First-principles data

Q: What does DFT-PBE give for Sn replacing Si in CoVSi in F4̄3m (1 of 8 replaced)?
A: The energy of substitution is 1.69 eV.

Task: estimate the DFT-PBE result for Cl replacing O (site 5 of 6) in Ti₂HfBa₃O₉ in Pmm2 (1 of 18 replaced).
Answer: energy of substitution 3.81 eV

Task: estimate the DFT (LDA) result for Br replacing S in ordered TiSe₀.₅S₀.₅ in Pmm2 (+1.2% in-plane biaxial strain, (010)-oriented (hexagonal parent {11-20}), doping level 1 in 8).
Answer: energy of substitution 1.93 eV

Q: What does MACE-MPA-0 (machine-learned potential) give for P substituting for N (site 6 of 6) in In2Ga3AlN6 in P3m1 (1 in 24)?
A: The energy of substitution is 1.86 eV.

Q: What does PBE+D3(BJ) give for substitutional As in gray elemental selenium (1 of 27 replaced)?
A: The energy of substitution is 0.19 eV.

Q: What does DFT-PBEsol give for Fe replacing Ga (4-fold site) in AlGaNAs in P3m1 (1 of 8 replaced)?
A: The energy of substitution is 0.28 eV.

Task: estimate the DFT-PBEsol result for Sn replacing In (site 1 of 2) in rhombohedral indium(II) selenide (1 of 14 replaced) (remark: doubtful: it includes the strain energy of another functional's geometry).
Answer: energy of substitution 1.12 eV

Task: estimate the DFT-PBE result for Pd replacing Cu in BiCo₂CuO₄ in P1̄ (1 of 4 replaced) (remark: doubtful: it includes the strain energy of another functional's geometry).
Answer: energy of substitution -0.44 eV

Q: What does PW91 give for C substituting for N in MoN in P63/mmc (1 in 16) (remark: doubtful: it includes the strain energy of another functional's geometry)?
A: The energy of substitution is 0.25 eV.

Q: What does MACE-MPA-0 (machine-learned potential) give for Ru replacing Co in CuCoBC in Amm2 (1 of 8 replaced) (remark: doubtful: it relaxed to a cell whose proportions differ from the given one's by over 8%)?
A: The energy of substitution is 0.26 eV.

Q: What does PET-MAD-S 1.6 (machine-learned potential) give for Si replacing B in AlBN₂ in P3m1 (-1% (0001) epitaxial strain, dopant fraction 1/9)?
A: The energy of substitution is -0.97 eV.

Q: What does DFT-PBE give for Ga replacing Zn (next to 1 Se and 3 Te) in ZnCdSeTe in P1 (1 of 6 replaced) (remark: doubtful: it includes the strain energy of another functional's geometry)?
A: The energy of substitution is 0.77 eV.

Q: What does PET-MAD-S 1.6 (machine-learned potential) give for Si substituting for Al (site 1 of 3) in Ga2Al3As4Sb in R3m (1 in 12)?
A: The energy of substitution is 1.40 eV.

Q: What does PET-OMat-S (machine-learned potential) give for Bi replacing Te in In₄TeSeS₂ in P3m1 (1 of 4 replaced) (remark: doubtful: it includes the strain energy of another functional's geometry)?
A: The energy of substitution is 1.31 eV.

Task: estimate the DFT-PBEsol result for P substituting for Se in Th2N2Se in I4/mmm (1 in 5).
Answer: energy of substitution 2.66 eV

Q: What does PET-OMat-S (machine-learned potential) give for Ge replacing C (next to 3 Ti and 3 Zr) in ZrTiCN in R3m (1 of 8 replaced)?
A: The energy of substitution is 3.27 eV.

Task: estimate the DFT-PBE result for Fe replacing In (next to 2 As, 1 P and 1 Sb) in In₆SbAs₂P₃ in P31m (1 of 18 replaced).
Answer: energy of substitution 1.33 eV

Task: estimate the DFT (LDA) result for Zr replacing Ta (site 1 of 2) in Mo₂Ta₃C₅ in C2/m (1 of 9 replaced) (remark: doubtful: it includes the strain energy of another functional's geometry).
Answer: energy of substitution -0.72 eV

Task: estimate the MACE-MPA-0 (machine-learned potential) result for In replacing Al (next to 6 Al and 6 Cu) in η2-CuAl in C2/m (1 of 15 replaced).
Answer: energy of substitution 0.96 eV

Task: estimate the DFT-PBEsol result for I replacing Se in ordered PbS₀.₇₅Se₀.₂₅ in Pmmm (1 of 4 replaced) (remark: doubtful).
Answer: energy of substitution 0.62 eV

Q: What does DFT-r2SCAN give for Sn substituting for Ga (site 1 of 2) in GaAl2N3 in R3 (1 in 8) (remark: doubtful: it includes the strain energy of another functional's geometry)?
A: The energy of substitution is 4.02 eV.

Task: estimate the DFT-r2SCAN result for Cl replacing O in caesium peroxide in Immm (1 of 16 replaced).
Answer: energy of substitution -0.39 eV

Task: estimate the DFT-PBE result for Ta replacing Hf (site 3 of 4) in Hf₄S₂Se₃Te₃ in P3m1 (1 of 12 replaced) (remark: doubtful: it includes the strain energy of another functional's geometry).
Answer: energy of substitution 1.93 eV

Task: estimate the DFT (LDA) result for Cd replacing Al (site 2 of 2) in Al₂Ga₃InN₆ in P3m1 (1 of 6 replaced) (remark: doubtful: it includes the strain energy of another functional's geometry).
Answer: energy of substitution 5.20 eV

Task: estimate the PET-OMAD-S+D3(BJ) (machine-learned potential) result for Sn substituting for Ga in Ga4AsN3 in P-43m (1 in 16).
Answer: energy of substitution 1.01 eV

Task: estimate the revPBE result for Mo replacing Nb in Co₄NbTi in F4̄3m (1 of 4 replaced) (remark: doubtful: it includes the strain energy of another functional's geometry).
Answer: energy of substitution 0.76 eV

Q: What does DFT-PBE give for Mo replacing vanadium in CrVO4-type iron orthovanadate (1 of 6 replaced) (remark: not the ground state; doubtful)?
A: The energy of substitution is 0.51 eV.

Task: estimate the MACE-MPA-0 (machine-learned potential) result for O replacing C in Ti₂CN in R3̄m (1 of 7 replaced).
Answer: energy of substitution -3.53 eV

Task: estimate the PET-OMat-S (machine-learned potential) result for Sn replacing Ga in GaCuI₄ in I4̄ (1 of 5 replaced).
Answer: energy of substitution 0.90 eV

Task: estimate the SevenNet-l3i5 (machine-learned potential) result for P replacing N (site 3 of 6) in AlB₅N₆ in Cm (1 of 24 replaced).
Answer: energy of substitution 3.31 eV

Task: estimate the DFT-r2SCAN result for Cu substituting for Ca in cotunnite-type CaH2 in Pnma (1 in 8).
Answer: energy of substitution 3.39 eV

Q: What does DFT-PBE give for Nb replacing Ti (site 3 of 3) in Ti₃HfC₂N₂ in Pm (1 of 12 replaced)?
A: The energy of substitution is 0.90 eV.